First-principles data

Pb4Se2SnTe3 (R-3m), +0.75% (0001) biaxial strain
functional: HSE06
computed direct gap E_g,dir: 0.780 eV
strain energy per atom: 0.772 meV per atom
average in-plane stress (σ_xx + σ_yy)/2 (tensile > 0): 0.516 GPa

Pb3SSe4Sn2 (R3m)
functional: mTASK
remark: doubtful
m_e*: 0.17 mₑ

S2Se2VZr (P-3m1), pressure: 3 GPa
functional: LDA
net spin moment: 0.1 μB per atom

PtNi (P213)
functional: HSE06
computed band-gap energy: 0.0 eV
experiment: Pt0.5Ni0.5 (alloy, disordered fcc, Fm-3m): band gap 0 eV (a metal, no gap)

HfNbPtS6 (P3m1)
functional: r2SCAN+D3(BJ)
a-axis lattice constant: 3.513 Å
unit cell dimension c: 16.96 Å
density: 6.034 g cm⁻³
average distance from each atom to its closest neighbor: 2.464 Å
min. Hf–1NN distance: 2.511 Å
longest Hf–X distance (X = first-shell neighbor): 2.512 Å

ordered Sb2SSe0.5Te1.5 (Imm2)
functional: r²SCAN
a-axis lattice constant: 4.213 Å
lattice constant b: 5.995 Å
unit cell dimension c: 23.20 Å
density: 5.740 g cm⁻³
average distance from each atom to its closest neighbor: 2.846 Å

Cl6KMnNa (P312)
functional: MACE-MPA-0 (machine-learned potential)
formation energy from the elements: -1.4 eV/atom

Co7Ir (P4/mmm)
functional: HSE06
remark: doubtful: the cell isn't fully relaxed
net spin moment: 2.0 μB per atom

O6Se2Zr (P-3m1), -3% (0001) biaxial strain
functional: LDA
computed direct gap E_g,dir: 3.623 eV

C4H10N4Te2 (P-1), pressure: 4 GPa
functional: HSE06+D3
average volume per atom: 10 Å^3/atom

B2O6SiZn (R-3)
functional: GAM
remark: doubtful
hole effective mass m_h* harmonically averaged over directions: 1.673 mₑ

Cs2MgPb (Cmcm)
functional: HSE06
average volume per atom: 50 Å^3/atom